Calculated properties

## Cu$_{2}$Al$_{3}$ [P-3m1, no. 164], neutral native Cu interstitial ($\mathrm{Cu_{i}}$), in the aluminum-rich limit, using a cell of 45 atoms
PBE results
remark: doubtful
formation enthalpy: 0.4 eV

## ordered W$_{0.5}$Mo$_{0.5}$S$_{2}$ [P-3m1, no. 164], substitutional Bi on the Mo site ($\mathrm{Bi_{Mo}}$), substituted fraction x = 1/8
PBE+D3(BJ) results
maximum site-projected spin moment: 0.189 μ_B

## alpha-cristobalite SiO$_{2}$, neutral Si vacancy ($\mathrm{V_{Si}}$), 24 atoms/cell
PBE results
net spin magnetic moment per cell: 4 μ_B
maximum site-projected spin moment: 0.565 μ_B

## CdZnO2 [P3m1], (11-20) surface, 6.9 Å film
MACE-MPA-0+D3(BJ) (machine-learned potential) results
specific surface energy: 0.9 J m⁻²

## NbMo2 [Fmmm]
PBE results
a: 3.201 angstrom
length of lattice vector b: 4.559 angstrom
c-axis lattice parameter: 13.54 angstrom

## Ag$_{2}$PdO$_{2}$(100) surface [Immm, no. 71], d$_{slab}$ = 10.7 Å
MACE-MPA-0 (machine-learned potential) results
specific surface energy: 1.1 J m⁻²

## H-phase Ti$_{2}$AlN, substitutional Zn on the Al site ($\mathrm{Zn_{Al}}$), x_Zn = 25%
PBEsol results
a: 2.968 angstrom
c-axis lattice parameter: 13.45 angstrom
average of the 12 shortest interatomic distances from the doping site: 2.874 angstrom
change in cell volume per atom: -0.294 %

## bcc Fe(110) surface, d$_{slab}$ = 5.9 Å
SevenNet-0 (machine-learned potential) results
specific surface energy: 1.1 J m⁻²
measured: Fe (Im-3m): mean surface energy 1.95 J/m²